r2SCAN meta-GGA gives Mn2P [P4/nmm] a ρ of 6.12 g/cm³, a signed distance to the hull of all other phases (positive above) of -63 meV per atom, a crystal binding energy relative to isolated atoms of 3.84 eV atom⁻¹ and a D(EF) of 0.45 per eV per atom. As measured, Mn2P (P-62m) has a density of 6.333 g/cm³ (X-ray).
HSE06 hybrid DFT predicts that Ca5N6Si2 [C2/m, no. 12] has a computed smallest direct gap of 3.79 eV.
r2SCAN meta-GGA gives B2Ni3Sr [P6/mmm, no. 191] a ρ of 6.83 g/cm³, a crystal binding energy relative to isolated atoms of 4.88 eV atom⁻¹ and a D(EF) of 0.60 per eV per atom.
r2SCAN meta-GGA gives OZr3 [R-3c, no. 167] a ρ of 6.69 g/cm³, a signed distance to the hull of all other phases (positive above) of -13 meV per atom, a crystal binding energy relative to isolated atoms of 6.50 eV atom⁻¹ and a D(EF) of 0.34 per eV per atom.
r2SCAN meta-GGA gives AuLiSn [F-43m, no. 216] a net magnetization of 0.00 Bohr magnetons per atom.
r²SCAN+rVV10 predicts that BaBiCs [P4/nmm, no. 129] has a formation energy per atom of -0.89 eV atom⁻¹.
HSE06 hybrid DFT predicts that Au3CO5 [C2/m, no. 12] has a computed smallest direct gap of 1.68 eV.
DFT (PBE) gives MnFeCo2P2 [P21/m] a formation energy per atom of -0.59 eV atom⁻¹.